Computed values

SnGe2Si3N8 in C2/m, +3.6% uniaxial strain along [100] by LDA → strain energy 16.71 meV/atom, uniaxial stress (tension positive) 15.08 GPa
Mo2 Nb1 S8 W1 in No. 156, +2.25% equibiaxial strain in (0001) by GFN1-xTB (tight binding) (remark: doubtful: the average over energy may be far from the value at the Fermi level itself, and can even change the other way) → density of electronic states g(E) within roughly 0.4 eV on either side of the Fermi level 0.247 states/eV per atom
tetragonal BaTiO3 in P4mm, +1.5% biaxial strain in the (100) plane by PBEsol → c lattice constant 4.113 Å, crystallographic density D_x 5.982 g/cm³, average nearest-neighbor distance ⟨d_NN⟩ 2.080 Å, shortest bond length from Ti to its first coordination sphere 1.820 Å, longest Ti bond length in the first coordination shell 2.293 Å, lattice strain Δd/d_0 of the (100) planes -0.985 % [expt.: unstrained BaTiO3 (perovskite, P4mm): density = 6 g/cm³ (approximate); unstrained BaTiO3 (tetragonal, P4mm): a = 3.992, c = 4.036 Å (bulk)]
Au6 Cd1 Se6 Zr1 in No. 146 by LDA → theoretical min. direct gap 0.571 eV
CoSn2 in I4/mcm, +3% biaxial strain in the (001) plane, other dimensions held by PET-OMat-S (machine-learned potential) → softest optical mode frequency at q = 0 (negative if unstable) 87.19 1/cm
Mo1 Se4 W1 in No. 164, uniaxial strain ∥ [11-20]: -1% by PBE+D3(BJ) → a 3.276 Å, c lattice constant 25.56 Å, crystallographic density D_x 8.380 g/cm³, average nearest-neighbor distance ⟨d_NN⟩ 2.527 Å, shortest bond length from W to its first coordination sphere 2.531 Å, longest W bond length in the first coordination shell 2.538 Å
orthorhombic magnesium germanium nitride by LDA → volume 11.5 Å³ per atom
As1 W1 in No. 109 by r2SCAN → E_f 0.15 eV/atom
Ca2 F6 Mg2 O1 in No. 59, under biaxial strain of +2% in the (001) plane, other dimensions fixed by PBE+D3(BJ) → conduction-band effective mass 0.50 m_e
CPb3 in P-4m2, +3% biaxial strain in the (001) plane, other dimensions held by PBE → density of electronic states g(E) within roughly 0.2 eV on either side of the Fermi level 0.592 states/eV per atom, average band velocity magnitude at E_F 6.093 10⁵ m/s, avg. in-plane stress (+ = tension) 2.139 GPa
Ga2 In1 N5 Sc2 in No. 166 by PET-MAD-S 1.6 (machine-learned potential) → elastic constant C44 103.0 GPa, Poisson's ratio (Voigt–Reuss–Hill average) 0.284, longitudinal sound speed in the polycrystalline material 7.558 km s⁻¹, isotropic aggregate V_S 4.152 km s⁻¹, Debye characteristic temperature from elastic data 624.2 K
Mo2 Se1 Te3 in No. 156 by r²SCAN+rVV10 → theoretical min. direct gap 0.979 eV